Task: estimate the transition-state theory on r2SCAN+rVV10 result for the reaction O-WCl4* + GeH4 → O-WHCl3* + GeH3Cl (ligand swap with a co-reactant; following O-H* + WCl5 → O-WCl4* + HCl; the grafted W is bonded to one O and one OH of the surface) on α-cristobalite SiO2(101) terminated by 4.9 non-geminal single silanol groups per nm² (1.63 nm² surface cell) (remark: not checked against measurements).
Answer: log10(rate/s⁻¹) per free site from the gas at 1 Torr, 100 °C -7.2, log10(rate/s⁻¹) per free site from the gas at 1 Torr, 200 °C -5.0, log10(rate/s⁻¹) per free site from the gas at 1 Torr, 300 °C -3.6, log10(rate/s⁻¹) per free site from the gas at 1 Torr, 400 °C -2.5, log k (base 10, s⁻¹) referenced to the adsorbed state, T = 100 °C -0.8 and log k (base 10, s⁻¹) referenced to the adsorbed state, T = 200 °C 1.9

Q: What does transition-state theory on RPBE//r2SCAN+rVV10 give for the etch step (*O)2(*SiH)SiH + HCl(g) → (*O)(*SiH)SiHCl + *OH (HCl breaking the Si-O back bond; O inserted in two of its back bonds) on Si(100)-2×1 with the dangling bond of every dimer atom saturated by one H (1.18 nm² surface cell) (remark: r2SCAN+rVV10 missed its lab check on barriers)?
A: The log10(r/s⁻¹) for barrier crossing per vacant site from the gas at 1 Torr and 25 °C is -12.1, the log10(r/s⁻¹) for barrier crossing per vacant site from the gas at 1 Torr and 250 °C is -5.9 and the log10(r/s⁻¹) for barrier crossing per vacant site from the gas at 1 Torr and 600 °C is -2.6.